Compound & Symmetry & System & Theory & Remark & Result \\
\hline
Hg$_3$S$_4$Zn & P$\bar{4}$3m, No. 215 & antisite sulfur on the mercury sublattice & r2SCAN+rVV10 with HSE06 band edges & - & ZPL for capture of a valence-band hole (initial charge state 0) 0.55 eV; relaxation energy E$_{rel}$ (hole capture, initial charge 0) 0.36 eV \\
KO$_5$PSn & Pna2$_1$, No. 33 & carbon replacing oxygen, Wyck. 4a, frac. coords. 0.11 0.82 0.53, most defect-favoring growth limit & r2SCAN with HSE06 band edges & - & formation energy (charge +2, Fermi level at VBM) 0.33 eV; formation energy (charge +1, Fermi level at VBM) 2.24 eV; formation energy (charge -1, Fermi level at VBM) 8.40 eV; formation energy (charge -2, Fermi level at VBM) 13.34 eV \\
CsS$_2$Tm & R$\bar{3}$m, No. 166 & antisite thulium on the cesium sublattice, under the most favorable growth conditions for the defect & r2SCAN+rVV10 with HSE06 band edges & further charges may be stable & formation energy (E$_F$ = E$_g$/2) 0.90 eV \\
alpha-zirconium tungstate & - & hydrogen interstitial & DD-RSH-CAM & - & (+/0) CTL above the VBM 4.99 eV; (+/0) CTL below the CBM 2.20 eV; (0/-) CTL above the VBM 6.66 eV; (0/-) CTL below the CBM 0.53 eV \\
(10$\bar{1}$)-oriented Ga$_2$O$_7$V$_2$ surface & C2/c, No. 15 & 2 O termination above V (out of GaV), Ga (out of GaV) and O, from the bulk band edges & r2SCAN+U & - & ionization potential (IP) 5.92 eV \\
Sr3CuRhO6 & C2/c & (11-1) surface, ending in Sr over Sr and 2 O & DFT (r2SCAN) & - & local magnetic moment of the topmost Cu atoms 0.54 μB; local magnetic moment of the topmost Rh atoms 0.47 μB \\
(01$\bar{1}$2)-oriented calcite-type indium(III) borate surface & - & half a plane of BO termination above O, from the bulk band edges & DFT (r2SCAN) & - & ionization potential (IP) 8.38 eV \\
Cs2ZnAt4 & P21/m & At vacancy, site 4f at 0.45 0.51 0.71, in the growth that favours it most & r2SCAN+rVV10 with HSE06 band edges & - & formation energy (charge +1, Fermi level at VBM) -0.60 eV; formation energy (charge 0, Fermi level at VBM) 1.56 eV; formation energy (charge -1, Fermi level at VBM) 3.72 eV \\